1. glassy zirconium-molybdenum (51 at.% Zr and 49 at.% Mo): r2SCAN (remark: a learned potential made the glass) elastic modulus (E) 72.922 GPa
2. Ti2ZnGa in P4/mmm: r2SCAN elastic modulus (E) 184 GPa, universal elastic anisotropy (A_U) 0.97